DFT results

Ru(EtCp)2 adsorbed on Ru(10-15) precovered with 1.2 (EtCp) per nm², 1.69 nm² cell by rev-vdW-DF2 (remark: an adsorbed state may be short-lived) -> net Bader charge of the adsorbate -0.36 e, ΔΦ_ads -0.49 eV, ω_max of the adsorbate (harmonic) 3131 cm-1
rutile TiO2, (001) film at +1% biaxial strain, space group I212121, the ideal rutile cell's axes a ≤ b by PBEsol on r²SCAN+rVV10 geometries (remark: not checked against measurements; its symmetry isn't settled) -> site-averaged aa component of the Ti Born effective charge tensor 6.07 e, average Z*_bb(Ti) 6.07 e, mean Born effective charge Z*_cc of Ti 7.65 e, site-averaged aa component of the O Born effective charge tensor -3.04 e, average Z*_bb(O) -3.04 e, mean Born effective charge Z*_cc of O -3.82 e
Al–Se pair (neutral atoms, isolated), lowest electronic state found, relative to the separate atoms by scalar-relativistic LDA (remark: not checked against measurements) -> V(r = 0.5 Å) 893.4 eV, V(r = 0.7 Å) 296.5 eV, V(r = 0.8 Å) 177.6 eV, V(r = 0.9 Å) 111.6 eV, V(r = 1 Å) 72.82 eV, V(r = 1.1 Å) 48.26 eV
amorphous SiO2 with 4.1 OH per nm², bis(ethylcyclopentadienyl)ruthenium adsorbed on a full inhibitor layer of butanoic acid (bound by nPrCOOH + OH* → C4H7O2* + H2O; 3.4 per nm²), less one molecule per cell,, 1.45 nm² cell by r²SCAN+rVV10 (remark: one patch of a glass that a learned potential made; the slab has a lower form) -> nearest-neighbor distance from the molecule's C to inhibitor H 2.62 Å, precursor Ru height relative to the top of the undisturbed layer (highest heavy atom) -0.3 Å, adsorbate net charge from Bader analysis 0.02 e
gas-phase ion-pair formation e⁻ + AlMePh → AlMe⁺ + Ph⁻ + e⁻ by ωB97M-V//ωB97X-D3(BJ) (remark: not checked against measurements) -> thermodynamic threshold energy at 0 K 8.82 eV
ruthenium monoaluminide (Pm-3m, no. 221), freestanding nanowire (growth direction [110], diameter 0.57 nm), 8 atoms per repeat, as Al4Ru4 by RPBE on rescaled r²SCAN geometries (remark: functionals differ widely on its moments; its moments gain little, and may vanish with more k-points) -> electronic density of states at the Fermi energy, N(E_F) 0.889 states/(eV atom)
yttrium-doped zinc blende Al0.83Sc0.17N, 16.7 at.% on the cation sublattice, stress-free, one quasi-random Al32Sc8Y8N48 cell by r²SCAN+rVV10 (remark: not checked against measurements) -> a-axis lattice constant 4.593 Å
Ga–O bond cleavage in GaF2(H2O)-OGa(OH)2(H2O) (a cluster model of Ga2O3) by H3PO4 in aqueous solution, 3 further explicit waters, etchant at 1 mol/L, a path on which the metal first binds the new group by ωB97M-V/C-PCM//B3LYP-D4 (remark: this method missed its lab check; includes the metal's uptake of water; the metal may hold too few waters; forms with a further bridge, which can be much lower, were left out) -> Gibbs free energy of the reactant complex relative to the separated reactants at 25 °C -22.0 kJ/mol, ΔG‡(TS1) vs. separated reactants (Ga–O formation, 25 °C) 10.8 kJ/mol, Gibbs free energy of the first intermediate (bond intact, new non-water ligand on the metal) relative to the separated reactants at 25 °C -32.7 kJ/mol, free energy at 25 °C of the second activated complex (3 hydrogen transfers) relative to the sum of the individual reactant free energies -16.1 kJ/mol, Gibbs free energy change at 25 °C from the separated reactants to the second intermediate, with the bond intact and a new non-water ligand on the metal center -68.7 kJ/mol, Gibbs energy ΔG of the Ga–O bond-breaking transition state TS3 at 25 °C referenced to infinitely separated reactants -22.0 kJ/mol
AuBiLi2 (F-43m, no. 216), r2SCAN structure by HSE06 + Boltzmann transport with a constant mean free path (remark: the same calculation in r2SCAN missed its lab check; the lattice has imaginary phonons at 295 K in one or more functionals) -> apparent charge-carrier density from the modulus of the mean Hall constant at 295 K 0.584 ×10²² cm⁻³, Hall mobility at 295 K divided by the mean free path in nm 2.42 cm² V⁻¹ s⁻¹
indium monoarsenide, Cl_i center, with the pure elements as reservoirs by HSE (remark: a lower state may be missing; not checked against measurements) -> defect formation energy E^f for a mid-gap Fermi level 0.77 eV, stable charge state q at midgap E_F 1 e, formation energy at the VBM for charge state +1 0.56 eV
gas-phase reaction WF5(OiPr) → WF5 + OiPr by r²SCAN-D4//PBE0-D3(BJ) (remark: not checked against measurements) -> reaction enthalpy for bond cleavage at 298 K 405.8 kJ/mol
the aqueous cleavage of the In-N bond of InCl2(H2O)-NH2 (a cluster model of InN) by HF, 3 further explicit waters, etchant at 1 mol/L, a path on which the metal first binds the new group by ωB97M-V/C-PCM//B3LYP-D4 (remark: this method missed its lab check; the metal has fewer neighbors than in many solids, so may react far more easily than its film; the metal may hold too few waters; ωB97M-V's barriers on metals are below measured ones) -> activation free energy at 25 °C (largest rise from the reactants or any earlier minimum) 64.9 kJ/mol, log10 of the Eyring rate constant per bond (s⁻¹) at 25 °C and 1 M etchant 1.4